Calculated properties

C23H27N3O3S (P1)
functional: r²SCAN+rVV10
hole mass (at 23° from [110]): 7.2 m_e
hole mass (at 20° from the normal to the bc plane): 22 m_e
hole mass (at 23° from the normal to the ab plane): 37 m_e

iron iridium arsenide (FeIrAs₆) (C2/m)
functional: r2SCAN
volume: 19 Å³/atom

Sr₂ZnAsP (P2₁/m)
functional: r²SCAN+rVV10
distance to the next valence band: 0.59 eV

actinium manganese indium oxide (Ac₂MnInO₆) (C2/m)
functional: r²SCAN+U
electrons per atom (filled shells, Ac 6d): 1.1
band centre from the valence band top (filled shells, Ac 6d): -3.74 eV
electrons per atom (filled shells, Ac 5f): 0.4
band centre from the valence band top (filled shells, Ac 5f): -3.45 eV
electrons per atom (filled shells, O 2p): 4.9
band centre from the valence band top (filled shells, O 2p): -3.29 eV

intermetallic SrPdAg₄ (P6̄m2)
functional: r2SCAN
mean Bader charge (Sr): 1.43 e
mean Bader charge (Pd): -0.56 e
mean Bader charge (Ag): -0.22 e

intermetallic Mg₅Pd₂In₅ (C2/m)
functional: r2SCAN
interband ε2 (0.5 eV): 106
interband ε2 (0.75 eV): 63
interband ε2 (1 eV): 51
interband ε2 (1.25 eV): 38
interband ε2 (1.5 eV): 30
interband ε2 (2 eV): 18

intermetallic LaMg₁₁Pt (C2/m)
functional: r2SCAN
plasma frequency: 3.93 eV
rms Fermi velocity: 5.22 ×10⁵ m/s
resistivity times mean free path: 18.1 ×10⁻¹⁶ Ω m²
lowest plasma frequency: 3.60 eV
highest plasma frequency: 4.41 eV
resistivity times mean free path along best axis: 16.0 ×10⁻¹⁶ Ω m²

Li2CaMnI6 (R3)
functional: r²SCAN+U+rVV10
net moment: 0.0 μB/atom